[r2SCAN] Sm(SeO3)Cl in Pnma: conduction-band effective mass = 3.60 m_e
[r2SCAN+rVV10] Na2CaNpCl8 in P2/m: conduction-band effective mass = 15.00 m_e
[r2SCAN] TbCu(SO4)(OH)3 in Pnma: conduction-band effective mass = 23.00 m_e
[r2SCAN+rVV10] K2CuTaSe4 in Fddd: conduction-band effective mass = 1.90 m_e